Simulation summary

With transition-state theory on r2SCAN+rVV10, we obtain for the reaction HfCl4 → HfCl3* + Cl* at a full inhibitor layer of 1,3-diisopropylimidazol-2-ylidene (bound by IiPr → IiPr*; 1.3 per nm²), less one molecule per cell, on bare Cu(111) surface (1.48 nm² cell, gas at 10 Pa) (remark: not checked against measurements; the product can fall back, so it assumes a further step that takes 1 s; with estimated vibrations) a log10 of the net rate per site in s⁻¹ at 150 °C, ignoring competing reactions of -0.7, a log10 of the net rate per site in s⁻¹ at 250 °C, ignoring competing reactions of -0.4 and a log10 of the net rate per site in s⁻¹ at 350 °C, ignoring competing reactions of -0.8.